Calculated properties

crystal & space group & system & method & ΔM_tot per vacancy [μB] \\
\hline
CuSc3O6 & R3 & point defect v_O^{0} & r2SCAN & -2 \\
Ca7Mn8Si17O48 & P1 & point defect v_Si^{0} & r²SCAN+U & 0.00 \\
Ag2GeTeS2 & Imm2 & point defect v_Ge^{0} & r²SCAN+rVV10 & 0.00 \\
Zr6C5N & C2/m & point defect v_N^{0} & r2SCAN & 0.00 \\
Cs2Cu4ScReTe4Se4 & C2 & point defect v_Cu^{0} & r2SCAN & 1 \\
Ti8CN4 & P-4m2 & point defect v_N^{0} & r2SCAN & 0.00 \\
Pb4PtIr3O14 & Pmna & point defect v_O^{0} & r2SCAN & 0.00 \\
HfTi2N2 & Immm & point defect v_N^{0} & r2SCAN & 0.00 \\
Ag4Ir6O19 & Imm2 & point defect v_O^{0} & r2SCAN & 1.43 \\
Bi3Pd3O11 & Pn-3 & point defect v_O^{0} & r2SCAN & -1.07 \\
Hf2TaC3 & C2/m & neutral C vacancy & r2SCAN & 0.00 \\
MgAl2O4 spinel & - & point defect v_O^{0} & PBEsol & 0.00 \\
PbLa2ZrO7 & Imma & point defect v_O^{0} & r2SCAN & 0.00 \\
MgMnW3N5 & R3m & point defect v_N^{0} & r2SCAN & 0.03 \\
K3NaNi4Si4O14 & P312 & point defect v_O^{0} & r²SCAN+U & 0.00 \\
monoclinic fergusonite LuNbO4 & - & point defect v_Nb^{0} & r2SCAN & 1 \\
ω-FeCu2Al7 & - & point defect v_Fe^{0} & r2SCAN & 0.00 \\
MgFe2O3 & P-1 & point defect v_Fe^{0} & r²SCAN+U & 2 \\
Ca7Bi2S10 & P1 & point defect v_S^{0} & r2SCAN & 0.00 \\
La2TiVO6 & P2_1/c & point defect Va_O^{0} & r2SCAN & 0.00 \\
Y2Zn6Th2O6S7 & P-4m2 & neutral O vacancy & r2SCAN & 0.00 \\
CoMn2Ti3(PO4)6 & R3 & point defect v_O^{0} & r²SCAN+U & 0.00 \\
ordered In0.5Al0.5N & Pmc2_1 & point defect v_N^{0} & r2SCAN & 0.00 \\
CsNaMnAs2O6 & P21/c & neutral O vacancy & r²SCAN+U & 0.00 \\